{"compound": "NiSc", "space_group": "Pm-3m", "system": "external pressure of 8 GPa", "method": "PBEsol", "remark": "without LO-TO splitting", "highest zone-center phonon frequency [cm-1]": 223}